First-principles data

| Crystal | Space group | Method | L* (CIELAB colour) | a* | CIELAB b* (+ yellow, − blue) | Chroma C* |
|---|---|---|---|---|---|---|
| Ag5IrSc6 | Immm, orthorhombic | r²SCAN | 69 | 7 | 9 | 11 |
| Ga2RuCa | Pnma, orthorhombic | r²SCAN | 72 | 1 | 0.00 | 1 |
| AlGaTa | Cmcm, orthorhombic | r²SCAN | 73 | 1 | -1 | 2 |
| Sn7CuZr10 | P-31m, trigonal | r²SCAN | 75 | -1 | 3 | 3 |